Simulation summary

The point defect Zn_{i} (q = 0) in ordered ZnS0.5Se0.5 in P-4m2, no. 115 (32-atom cell, from the pure elements) was studied in rev-vdW-DF2 (remark: doubtful: it includes the strain energy of another functional's geometry), where its formation energy E_f equals 2.9 eV.
Within PW91, the point defect Ti_{i} (q = 0) in ordered Hf0.5Zr0.25Ti0.25O2 in P-42m, no. 111 (24-atom cell, from the pure elements) (remark: doubtful: it includes the strain energy of another functional's geometry) is found to have a formation energy E_f of 2.1 eV.
Within PBEsol+D3(BJ), In2AlP2Sb in Imm2, no. 44 is found to have a calculated direct band gap of 0.308 eV.
Within DFT (PBEsol), a (010) slab of ordered Ge0.5Si0.5O2 in P2_1/c, no. 14 (6.5 Å film) is found to have an ionisation energy of 8.5 eV.
Within MACE-MPA-0 (machine-learned potential), a (100) slab of CoCu4 in C2/m, no. 12 (3.7 Å film) is found to have a surface formation energy of 1.6 J/m².
A (010) slab of NbW3 in Cmmm, no. 65 (6.7 Å film) was studied in DFT (PBE), where its work function equals 4.9 eV.
Na6BiSbO8 in P2, no. 3 was studied in HSE06 hybrid DFT, where its calculated band-gap energy equals 2.6 eV.
YP in I4/mmm, no. 139 was studied in r2SCAN+rVV10, where its density of states N(E) averaged over approximately EF ± 0.4 eV equals 0.093 states/eV per atom.